DFT results

formula	symmetry	case	functional	remark	isotropic ²⁹Si hyperfine coupling a [MHz]	axial ²⁹Si hyperfine coupling b (A∥ = a + 2b) [MHz]
4H-SiC	P6₃mc, no. 186	antisite carbon on the silicon sublattice neighboring a vanadium-for-silicon substitution, 4H polytype, charge 0, spin 1/2, on the quasi-cubic site of Si and the quasi-cubic site of Si, about C1 symmetry, nucleus: Si with 4 C at 1.87 to 1.89 Å, 3.06 Å from the atom with the most spin	PBEsol on HSE06 geometries	the isotropic part lacks core polarization	-46.1	-1.93